* CaLaO$_2$(O$_2$) (Cm): r2SCAN meta-GGA saturation magnetisation μ_0M_s 0.13 T
* La$_5$Zn$_2$Ge (I4/mcm): r2SCAN meta-GGA saturation magnetisation μ_0M_s 0.032 T, spin polarization P at the Fermi energy -32 %